Computed values

| compound | space group | case | theory | remark | result | observed |
|---|---|---|---|---|---|---|
| CoCu3 | C2/m, #12 | - | MACE-MPA-0 (machine-learned potential) | without LO-TO splitting | highest Γ-point phonon frequency 241 cm⁻¹ | - |
| NiAg8 | I4/mmm, #139 | O_i^{0} defect, cell size N_atoms = 27 | HSE | - | total spin moment m_s of the cell 1.26 Bohr magnetons; maximum atom-resolved spin moment 0.875 Bohr magnetons | - |
| Zn3CdGa2N2O4 | P1 | - | SevenNet-l3i5 (machine-learned potential) | - | V/N 12.9 Å3/atom | - |
| SnGe3Si2N8 | R-3m, #166 | Va_Si^{0} defect, cell size N_atoms = 56 | r²SCAN | doubtful: the moment doesn't fit the electron count, so bands are partly filled on this k-mesh | total spin moment m_s of the cell 3.863 Bohr magnetons; maximum atom-resolved spin moment 0.564 Bohr magnetons | - |
| Zn3V2O8 | Cmce | Ca substituting for V, 1 in 4 | BEEF-vdW | doubtful: it includes the strain energy of another functional's geometry | substitution energy E_sub 5.66 eV | - |
| BaAlSnH | - | thin (11-20)-oriented layer, ~11 Å thick, indexed on the ordered crystal's axes, outermost H replaced by I | GGA-PBEsol | - | ionization energy 4.26 eV | - |
| Cu5Pd3Sn3 | Cm | - | PET-OMat-S (machine-learned potential) | - | incompressibility 114 GPa | - |
| ZnAl2O4 spinel | Fd-3m | H substituting for O, 1 in 16 | r²SCAN | - | lattice parameter along the a axis 8.123 angstrom; average bond length at the dopant site (4 nearest neighbors) 1.984 angstrom; ΔV/V (per-atom volumes) 1.589 % | - |
| Ni4ZnAl3 | P4/mmm, #123 | Pb_Al defect (site 1 of 2), substitution level 1/12 | r²SCAN | - | density of states within about 0.4 eV of the Fermi energy 0.439 states/eV per atom | - |
| In2Al2AsSb3 | Cm | Ge substituting for As (next to 3 Al and 1 In), 1 in 6 | PET-OMat-S (machine-learned potential) | - | substitution energy E_sub 0.84 eV | - |
| Si7C | I-42m | (100) surface, 10.3 Å film | DFT-LDA | - | CBM depth below vacuum 4.82 eV | - |
| AgCu6 | Immm | (110) surface, 6.3 Å film | GGA-PBEsol | - | surface energy 1.47 J/m² | - |
| CaRuBN | P4/nmm | O substituting for N, 1 in 8 | r²SCAN | - | lattice parameter along the a axis 3.594 angstrom; cell length c 7.971 angstrom; ⟨d_NN⟩ at the dopant site 1.408 angstrom; ΔV/V (per-atom volumes) -0.353 % | - |
| YInSe3 | R3c, #161 | - | DD-r²SCANH | - | computed widest band gap in the vicinity of the Fermi level 1.983 eV; computed energy of the lowest unoccupied state relative to the highest occupied state 1.983 eV | - |
| L12 TiRh3 | - | Lu_Ti defect, doped with 12.5% lutetium | PBEsol+DMFT | - | highest long-lived on-site d-electron moment in the paramagnetic (PM) phase 0.097 Bohr magnetons; instantaneous d-shell moment (maximum over sites) 1.560 Bohr magnetons | - |
| CaAl2Se4 | - | thin (100)-oriented layer, ~7 Å thick, indexed on the ordered crystal's axes, outermost Se replaced by Te | DFT-LDA | - | computed bandgap 2.37 eV | - |
| Sr2Mg4Sn3Bi | P-4m2 | neutral Sr vacancy, 30-atom cell | optB88-vdW | - | density of states within about 0.4 eV of the Fermi energy 0.289 states/eV per atom | - |
| MgCu2SiS4 | Pmn21 | As substituting for S (site 2 of 3), 1 in 16 | HSE | - | computed widest band gap in the vicinity of the Fermi level 2.406 eV; computed energy of the lowest unoccupied state relative to the highest occupied state 0.000 eV | undoped MgCu2SiS4 (orthorhombic, Pmn21): band gap = 3.2 eV |
| aluminum niobate | P2/c, #13 | - | GGA-PBEsol | - | V/N 10.0 Å3/atom | - |
| Ag3CuI4 | I-42m, #121 | - | DFT-LDA | - | computed widest band gap in the vicinity of the Fermi level 1.208 eV; computed energy of the lowest unoccupied state relative to the highest occupied state 1.208 eV | - |
| WCo8 | I4/mmm, #139 | Ir_Co defect (next to 10 Co and 2 W), substitution level 1/24 | r²SCAN+rVV10 | - | substitution energy E_sub -0.32 eV | - |
| CaSnO3 | - | (110) film, about 12 Å thick (on the ordered crystal's own axes), with Sr for the outermost Ca | HSE | doubtful: the cells may differ in a second way, such as a distortion that only some of them made, so their differences needn't come from the stated change | computed bandgap 3.46 eV | - |
| Mo3B2 | P4/mbm, #127 | Al_Mo defect (6-fold site), substitution level 1/18 | r²SCAN | - | substitution energy E_sub 0.91 eV | - |
| Pt2AuCu3Pd2 | Fmmm, #69 | - | EAM (force field) | - | modulus of rigidity (Hill average) 52.38 GPa; VRH Young's modulus 143.6 GPa; highest phonon frequency at q = 0 for the cell used in the calculation 227.1 cm⁻¹; energy relative to the composition-weighted average of Pt2AuCu5 and Pt2AuPd5 in their I4/mmm forms -3.419 meV per atom; Poisson's ratio ν_H in the Hill approximation 0.371; longitudinal sound velocity v_l (polycrystalline) 4.138 km s⁻¹ | - |
| Ta2AgAl3 | P63/mmc | (10-10) surface, 4.5 Å film | GGA-PBEsol | - | density of states within about 0.2 eV of the Fermi energy 1.004 states/eV per atom | - |
| Sc3Hf4Zr4 | Immm, #71 | (001) slab, 17.4 Å thick | TASK | - | computed bandgap 0.00 eV | - |
| cobalt metagermanate | C2/c, #15 | (001) slab, 9.9 Å thick | HSE | - | CBM depth below vacuum 4.13 eV | - |
| kesterite-type Cu2ZnGeTe4 | - | Hf_Cu defect (site 2 of 2), substitution level 1/8 | MACE-MPA-0 (machine-learned potential) | - | substitution energy E_sub 0.05 eV | - |
| Y3Sc3P2As3Sb | Cm, #8 | - | HISS+SOC | - | computed bandgap 0.00 eV | - |
| MgLaRhSi2 | I-4m2 | (100) surface, 8.2 Å film | HSE | - | density of states within about 0.2 eV of the Fermi energy 0.499 states/eV per atom | - |
| MgZn7S4Se4 | P3m1, #156 | Li_i^{0} defect, cell size N_atoms = 48 | GGA-PBEsol | doubtful | total spin moment m_s of the cell 0.369 Bohr magnetons; maximum atom-resolved spin moment 0.016 Bohr magnetons | - |
| Mg5Pd6Sn | P2/m, #10 | Li_Pd defect (next to 7 Mg, 6 Pd and 1 Sn), substitution level 1/12 | r²SCAN | - | lattice parameter along the a axis 4.531 angstrom; length of lattice vector b 6.333 angstrom; cell length c 7.143 angstrom; average bond length at the dopant site (14 nearest neighbors) 2.958 angstrom; ΔV/V (per-atom volumes) 0.844 % | - |